First-principles data

According to PBEsol, IrPd5As (space group P4/mmm) has a softest optical mode frequency at q = 0 (negative if unstable) of 91.94 cm^-1.

According to RPA@r²SCAN, LaBiAl2O6 (space group R3) has a formation energy of -2.98 eV per atom.